Calculated properties

Formula & Case & Theory & Remark & Result \\
\hline
interstitial H near the interface of SiO2 on the polar faces of 4H-SiC & 4.1 Å into the amorphous SiO2 from interface 2, the C face, (000-1), of 4H-SiC against SiO2, bonded to 1 O at charge +1, bonded to 1 Si at charge -1 & HSE & one site in one model; this method missed its lab check & effective correlation energy U (negative for negative-U behavior), charge state 0 -0.93 eV \\
gallium zinc oxide (amorphous, 1 Ga per 2 Zn) & Zn atom (bonded to 4 O at 1.91 to 2.10 Å), defect-free, quenched sample 2 & r²SCAN & such values missed their lab check; a learned potential made the glass; the sign means little, as η is near 1 & ⁶⁷Zn quadrupolar coupling constant C_Q -22.1 MHz; quadrupolar asymmetry 0.99 \\
TiN(111) slab capped by a complete O plane in place of the next N plane, with one O–H bond per three capping O atoms & N atom (in a molecule with no bond to the surface; bonded to H and 3 C; donating an H bond to O) of intact adsorbed NMe3, coverage 1.08 per nm² & r²SCAN ΔSCF on r²SCAN+rVV10 geometries & its lab check passed, but had no case like this; an idealized termination & initial-state term of ΔE$_B$(N 1s) relative to the substrate line 3.02 eV \\
a-SiO$_2$ (4.1 OH/nm²) & C atom (in a molecule with no bond to the surface; bonded to 3 H and N; one of 6 alike) of intact adsorbed ZrCp(NMe2)3, coverage 0.69 per nm² & r²SCAN+rVV10 & one small patch, and a learned potential made the glass; the surface is metastable, as it has a lower form; at best metastable, as a reacted form is lower & smallest bonded C–H distance 1.09 Å; maximum bond distance r$_{max}$(C–H) 1.10 Å; internuclear distance of the carbon-nitrogen bond 1.44 Å; height z (z = 0 at the top heavy atom of the adsorbate-free surface) 4.2 Å \\